Formula & Space group & System & Method & Remark & Result \\
\hline
Y2Rh3Si & R-3m & neutral Si-on-Rh antisite, 24-atom cell & DFT (r2SCAN) & - & density of states within about 0.4 eV of the Fermi energy 0.486 states/eV per atom \\
ScFe$_{6}$Ge$_{4}$ & R-3m & (0001) surface plane, 6.5 Å film & vdW-DF2 & not the ground state & magnetic moment per atom 1.14 μ_B/atom \\